DFT results

[harmonic transition-state theory on optB88-vdW//rev-vdW-DF2] the reaction cyclo[C(CH2CH)CH(O)CHCHCHCH]* + O* → cyclo[C(CHCH)CH(O)CHCHCHCH]* + OH* on Ru(10-11) (remark: the same calculation in rev-vdW-DF2 missed its lab check on barriers): log10 of the forward rate constant in s⁻¹ (200 °C, per site at unit coverages) = -0.2, log10 of the forward rate constant in s⁻¹ (300 °C, per site at unit coverages) = 2.2, log10 of the forward rate constant in s⁻¹ (400 °C, per site at unit coverages) = 3.9, log10 of the backward rate constant in s⁻¹ (300 °C, per site at unit coverages) = 2.3
[harmonic transition-state theory on rev-vdW-DF2] H-transfer step from adsorbed BHF₂ to the Mo(110) surface, BHF₂* → BF₂* + H* (remark: this method missed its lab check on barriers): log10 of the forward rate constant in s⁻¹ (200 °C) = 12.3, log10 of the forward rate constant in s⁻¹ (300 °C) = 12.6, log10 of the forward rate constant in s⁻¹ (400 °C) = 12.8, log10 of the backward rate constant in s⁻¹ (300 °C, per site at unit coverages) = 11.2, log10 of the reaction probability per collision from the gas (300 °C) = 0.0